First-principles data

Task: estimate the r2SCANh result for LuAlO₃ (lutetium aluminum oxide) (R-3c, No. 167).
Answer: computed band gap 6.91 eV

Q: What does DFT-HSE06 give for HfSiC2 (Pmc21)?
A: The computed band gap is 1.03 eV.

Q: What does DFT-r2SCAN give for Be₅Pt intermetallic (F-43m, No. 216) (remark: doubtful: the gap is so narrow that the bands may be crossed or inverted)?
A: The computed band gap is 0.12 eV.

Q: What does DFT (LDA) give for RbSrSb (rubidium strontium antimonide) (P4/nmm, No. 129)?
A: The computed band gap is 0.89 eV.